amorphous HfO2 with 6.7 OH per nm², trimethylindium adsorbed on a full inhibitor layer of aniline (bound by aniline + OH* → C6H6N* + H2O; 4.2 per nm²), less one molecule per cell,, 1.19 nm² cell
functional: transition-state theory on optB88-vdW//r2SCAN+rVV10
remark: not checked against measurements; one patch of a glass that a learned potential made; with estimated vibrations
kB T² d ln k_des/dT for molecular desorption at 250 °C: 0.77 eV
log10 of the first-order rate constant for molecular desorption in s⁻¹ at 150 °C: 7.2
log10 of the first-order rate constant for molecular desorption in s⁻¹ at 250 °C: 8.9
log10 of the first-order rate constant for molecular desorption in s⁻¹ at 350 °C: 10.1

clean (100) surface of TiN, reaction Rh(acac)3 → Rh(acac)2* + acac* (Rh(acac)3 = tris(acetylacetonato)rhodium), 1.78 nm² cell, gas at 10 Pa
functional: transition-state theory on r2SCAN+rVV10
remark: this method missed its lab check on sticking probabilities; a higher saddle may lie on the way; crowded by its periodic images; the adsorbed molecule has a nearly broken bond; the product can fall back, so it assumes a further step that takes 1 s
log10 of net reaction events per site per second at 150 °C, disregarding competing reactions: -7.9
log10 of net reaction events per site per second at 250 °C, disregarding competing reactions: -6.3
log10 of net reaction events per site per second at 350 °C, disregarding competing reactions: -5.2
log10 of net reaction events per site per second at 450 °C, disregarding competing reactions: -4.4